Calculated properties

amorphous SiO2 surface with OSiMe3 and OH densities of 2.1 and 2.1 nm⁻², respectively, O atom (in C4H13HfO4; bonded to H, C and Hf) of reacted Hf(OMe)4 (turned into C4H13HfO4 (with H from the slab, on O)), coverage 0.69 per nm² / HSE06 ΔSCF on r2SCAN+rVV10 geometries (remark: its lab check passed, but had no case like this; one small patch, and a learned potential made the glass; the surface is metastable, as it has a lower form; other products may be lower) / core-level O 1s binding energy (from the vacuum level of the adsorbate-free surface, calibrated to one measured line): 538.46 eV / core-level O 1s binding-energy shift (relative to the substrate's own line): 0.92 eV
hydroxylated (0001) surface of hexagonal La2O3 with 10.0 OH groups per nm², O atom (in C6H19N3OTa; bonded to H and Ta, and to 2 La of the surface; donating an H bond to O) of the adsorbed product of the step O-Ta(NMe2)4* + H2O → O-Ta(NMe2)3(OH)* + HNMe2 (earlier: Ta(NMe2)5 binds at O-H and loses NMe2 as HNMe2), coverage 0.83 per nm² / PBEsol ΔSCF on r2SCAN+rVV10 geometries (remark: its lab check passed, but had no case like this; one of several forms of this termination; the surface is metastable, as it has a lower form; the product may have lower forms; a little less sure, as it converged slowly) / core-level O 1s binding energy (from the vacuum level of the adsorbate-free surface, calibrated to one measured line): 534.67 eV
hydroxyl-terminated wurtzite ZnO(0001) with bridging OH at a surface density of 5.6 nm⁻², surface O atom (bonded to H and Zn, and to C of the adsorbate; donating an H bond to O; 0.6 Å above the adsorbate-free surface's top heavy atom) beside intact adsorbed HCOOH, coverage 0.92 per nm² / HSE06 ΔSCF on r2SCAN+rVV10 geometries (remark: the slab has an unscreened polarization field; the slab's own field lowers the top's lines by roughly 0.2 eV against the substrate's; at best metastable, as a reacted form is lower; a bond of the surface opens) / core-level O 1s binding energy (from the vacuum level of the adsorbate-free surface, calibrated to one measured line): 535.77 eV / core-level O 1s binding-energy shift (relative to the substrate's own line): 2.66 eV
hydroxylated monoclinic HfO2(-111) surface (2.3 terminal OH/nm², 2.3 bridging OH/nm²), O atom (bonded to S, and to Hf of the surface; one of 2 alike) of intact adsorbed SO2, coverage 0.76 per nm² / PBEsol ΔSCF on r2SCAN+rVV10 geometries (remark: its lab check passed, but had no case like this) / core-level O 1s binding energy (from the vacuum level of the adsorbate-free surface, calibrated to one measured line): 536.81 eV / core-level O 1s binding-energy shift (relative to the substrate's own line): 1.46 eV
bare MgO(100) surface, O atom (bonded to C, and to 4 Mg of the surface) of intact adsorbed Mo(CO)6, coverage 0.71 per nm² / HSE06 ΔSCF on r2SCAN+rVV10 geometries (remark: its lab check passed, but had no case like this; a bond of the surface opens) / core-level O 1s binding energy (from the vacuum level of the adsorbate-free surface, calibrated to one measured line): 535.97 eV / core-level O 1s binding-energy shift (relative to the substrate's own line): 2.28 eV
hydroxylated anatase TiO2(001), with 4.7 terminal OH per nm², surface O atom (bonded to 2 Ti, and to Ti of the adsorbate; 1.1 Å below the adsorbate-free surface's top heavy atom) beside the adsorbed product of the step O-TiCl3* + H2O → O-TiCl2(OH)* + HCl (earlier: TiCl4 binds at O-H and loses Cl as HCl), coverage 0.78 per nm² / r2SCAN ΔSCF on r2SCAN+rVV10 geometries (remark: its lab check passed, but had no case like this; the real surface's full reconstruction is left out; the product may have lower forms) / core-level O 1s binding energy (from the vacuum level of the adsorbate-free surface, calibrated to one measured line): 535.96 eV / core-level O 1s binding-energy shift (relative to the substrate's own line): 0.31 eV / initial-state part of the O 1s shift (relative to the substrate's own line): 0.13 eV / final-state (screening) part of the O 1s shift (relative to the substrate's own line): 0.18 eV
clean β-Si3N4(10-10) surface, O atom (bonded to O, and to Si of the surface; one of 2 alike) of intact adsorbed O3, coverage 0.76 per nm² / PBEsol ΔSCF on r2SCAN+rVV10 geometries (remark: its lab check passed, but had no case like this; a bond of the surface opens; less sure, as electrons probably drifted into a level that the hole pulls down) / core-level O 1s binding energy (from the vacuum level of the adsorbate-free surface, calibrated to one measured line): 538.36 eV
(0001)-oriented α-Al2O3 with its surface hydroxylated to 15.3 bridging OH per nm², O atom (in a molecule with no bond to the surface; bonded to C and Si; accepting an H bond from O; one of 3 alike) of intact adsorbed SiPh(OMe)3, coverage 0.73 per nm² / HSE06 ΔSCF on r2SCAN+rVV10 geometries (remark: its lab check passed, but had no case like this) / core-level O 1s binding energy (from the vacuum level of the adsorbate-free surface, calibrated to one measured line): 537.44 eV / core-level O 1s binding-energy shift (relative to the substrate's own line): 3.28 eV